Simulation summary

[r²SCAN+U+rVV10] In3TiCl6 [P21/c, monoclinic]: E_VBM − E_VBM(opposite spin) = 0.33 eV, energy of the other spin channel's band edge above the conduction band minimum = 0.55 eV